1. TiMo3Se6Te2 [Imm2], As substituting for Se (next to 3 Mo), 1 in 12: HSE06+D3(BJ) substitution energy E_sub 1.63 eV
2. InGa3N3As [Cm], C substituting for N (next to 3 Ga and 1 In), 1 in 12: GGA-PBEsol substitution energy E_sub 1.80 eV
3. TiNbCo5Al [#123], Zr substituting for Ti, 1 out of 4: r2SCAN+rVV10 substitution energy E_sub 1.01 eV
4. U2Ru2Sn [#127], Bi substituting for Sn, 1 out of 6: r2SCAN meta-GGA substitution energy E_sub 0.60 eV
5. Sn2Si2Ge3 [#8], In substituting for Sn (site 2 of 4), 1 out of 12: PET-OMAD-S (machine-learned potential) substitution energy E_sub 0.35 eV
6. TiCrC2 [#194], N substituting for C, 1 out of 16: vdW-DF3-opt1 (remark: doubtful: it includes the strain energy of another functional's geometry) substitution energy E_sub -1.54 eV
7. chalcopyrite copper aluminum ditelluride, Mo substituting for Cu, 1 out of 8: GGA-PBEsol (remark: doubtful: a missing or small moment may come from starting with too little spin, or none) substitution energy E_sub 3.74 eV
8. linzhiite (iron disilicide), Co substituting for Si, 1 out of 16: GGA-PBEsol substitution energy E_sub 0.87 eV
9. LaPd2Al3 [#191], In substituting for Pd, 1 out of 12: HSE06 hybrid DFT (remark: doubtful: it includes the strain energy of another functional's geometry) substitution energy E_sub 1.75 eV
10. W2Ir3Zn [P4/mmm], Ga substituting for Zn, 1 in 4: rev-vdW-DF2 (remark: doubtful: it includes the strain energy of another functional's geometry) substitution energy E_sub -0.42 eV
11. BeHgS2 [#160], Sb substituting for Hg, 1 out of 13: HSE06 hybrid DFT (remark: doubtful: it includes the strain energy of another functional's geometry) substitution energy E_sub 1.82 eV
12. Cs2VF6 [#225], Cr substituting for vanadium, 1 out of 4: GGA-PBEsol substitution energy E_sub 1.37 eV
13. MgPd7As2Te2 [#139], Se substituting for Te, 1 out of 4: optB88-vdW (remark: doubtful: it includes the strain energy of another functional's geometry) substitution energy E_sub 0.30 eV
14. AgAuGa2Se4 [I-4], Na substituting for Ag, 1 in 5: GGA-PBEsol substitution energy E_sub -1.45 eV
15. hexagonal WSi2 [P6222], Co substituting for Si, 1 in 18: TM (remark: doubtful: it includes the strain energy of another functional's geometry) substitution energy E_sub 0.50 eV
16. Pb2Sn4S3Se3 [P2/m], Sb substituting for Sn (site 1 of 2), 1 in 8: HSE06 hybrid DFT (remark: doubtful: it includes the strain energy of another functional's geometry) substitution energy E_sub 0.95 eV
17. TaSi3C4 [#38], Sc substituting for Ta, 1 out of 4: GGA-PBEsol substitution energy E_sub -1.25 eV
18. AlB2-type yttrium diboride [#191], Cr substituting for Y, 1 out of 8: HSE06 hybrid DFT substitution energy E_sub 1.69 eV
19. LaCo3Ga2 [#191], In substituting for Ga, 1 out of 12: r2SCAN+rVV10 (remark: doubtful: it includes the strain energy of another functional's geometry) substitution energy E_sub 0.87 eV
20. MgV2HfO6 [#146], Ta substituting for Hf, 1 out of 4: r2SCAN+D3(BJ) (remark: doubtful: it includes the strain energy of another functional's geometry) substitution energy E_sub 1.96 eV
21. cubic triniobium tin, Hf substituting for Nb, 1 out of 24: OFR2 (remark: doubtful: it includes the strain energy of another functional's geometry) substitution energy E_sub 0.04 eV
22. Sn3Sb2Se6 [#162], Al substituting for Sn (site 2 of 2), 1 out of 9: r2SCAN meta-GGA substitution energy E_sub -0.33 eV
23. SrYIr4 [F-43m], Na substituting for Sr, 1 in 4: r2SCAN meta-GGA substitution energy E_sub 0.65 eV
24. Pt5Au [#123], Ni substituting for Pt (site 3 of 3), 1 out of 20: r2SCAN+rVV10 substitution energy E_sub -0.32 eV
25. L12 AuCu3, Ni substituting for Cu, 1 out of 24: PET-OMat-S (machine-learned potential) substitution energy E_sub 0.15 eV
26. AuAg2 [#139], Pt substituting for Ag, 1 out of 18: GGA-PBEsol (remark: doubtful) substitution energy E_sub -0.08 eV
27. WNbS4 [#187], Fe substituting for Nb, 1 out of 4: r2SCAN meta-GGA (remark: doubtful: it includes the strain energy of another functional's geometry) substitution energy E_sub 2.29 eV
28. GeSi9C2 [#25], Pb substituting for Si (site 2 of 9), 1 out of 36: r2SCAN+SOC (remark: doubtful: it includes the strain energy of another functional's geometry) substitution energy E_sub 2.19 eV
29. Ag2Cr2O7 [P-1], Mo substituting for Cr (site 1 of 2), 1 in 8: BLYP (remark: doubtful: it includes the strain energy of another functional's geometry) substitution energy E_sub -0.68 eV
30. MgB4 (magnesium tetraboride) [#62], Cu substituting for Mg, 1 out of 8: rVV10 (remark: doubtful: it includes the strain energy of another functional's geometry) substitution energy E_sub 1.72 eV
31. In4AlSb5 [#82], Cd substituting for Al, 1 out of 4: GGA-PBEsol (remark: doubtful) substitution energy E_sub 0.51 eV
32. Mg2Pd8Zn [#65], In substituting for Mg, 1 out of 6: GGA-PBEsol substitution energy E_sub 0.06 eV